With r2SCAN+D3(BJ), we obtain for Al15SnSe12S4 in P3m1 a unit-cell parameter a of 7.406 Å and a unit-cell parameter c of 16.29 Å.
With SevenNet-l3i5+D3(BJ) (machine-learned potential), we obtain for ordered GaTe0.25Se0.75 in P3m1 a formation enthalpy of -0.48 eV/atom.
With LDA, we obtain for Ti substituting for In in InGa2AlO6 in R3 (1 in 4) a unit-cell parameter a of 5.017 Å, a unit-cell parameter c of 13.48 Å, a ⟨d⟩ from the doped site to its 6 NNs of 2.045 Å and a volume change per atom of -0.819 %.
With PBEsol, we obtain for the (11-20) face of Pb2CGe in R3m (film 4.0 angstroms in thickness) an electron affinity of 3.99 eV.
With HSE06@PBE, we obtain for the (010) face of ZnGeN2 in P2_1/c (film 15.9 angstroms in thickness) an electron affinity of 3.91 eV.
Calculations on a neutral Mo-on-W antisite in a sheet of WMo2S6 (36-atom cell, from the pure elements) with PBE (remark: doubtful: it includes the strain energy of another functional's geometry) yield a defect formation enthalpy ΔHf of -0.20 eV.
Calculations on KBiF6 in P42/mcm with PBEsol yield a unit-cell parameter a of 5.390 Å, a unit-cell parameter c of 9.831 Å, a D_calc of 4.211 g cm⁻³, an average distance from each atom to its closest neighbor of 2.085 Å and an average distance between Bi and its 6 nearest neighbours of 2.013 Å.
Calculations on the (110) surface of half-Heusler TiPtGe in F-43m (8.3 Å film) with PBE (remark: doubtful: it includes the strain energy of another functional's geometry) yield an E_surf of 1.97 J/m2.
Calculations on the (100) face of Ca2Au2Pb in P4/mbm (film 4.0 angstroms in thickness) with r²SCAN (remark: doubtful: it includes the strain energy of another functional's geometry) yield an E_surf of 0.84 J/m2.
With r²SCAN, we obtain for the (11-20) surface of Mg2Hg2S3Se in R3m (10.5 Å film) an E_surf of 0.41 J/m2.
Calculations on a neutral manganese-on-nickel antisite in half-Heusler NiMnSb (24 atoms per supercell, pure elements as reference) with PET-OMat-S (machine-learned potential) yield a defect formation enthalpy ΔHf of 1.25 eV.
Calculations on a (100) film of LaCoSi (about 8 Å thick (on the ordered crystal's own axes), with Ga for the outermost Si) with r²SCAN yield a density of states N(E) averaged over approximately EF ± 0.2 eV of 0.772 states/eV per atom.
Calculations on the (010) face of TiMo in Cmmm (film 9.2 angstroms in thickness) with WC (remark: doubtful: it includes the strain energy of another functional's geometry) yield an E_surf of 2.38 J/m2.
Calculations on the (100) face of NiCu5 in C2/m (film 6.1 angstroms in thickness) with PBEsol yield a density of states N(E) averaged over approximately EF ± 0.2 eV of 0.458 states/eV per atom.
Calculations on ordered Cd0.5Hg0.5Se in P-4m2 with PBE yield a calculated energy gap between occupied and unoccupied states of 0.000 eV.
Calculations on GdB12 in Fm-3m with r2SCAN+rVV10 yield a magnetization M of 0.53 μB per atom.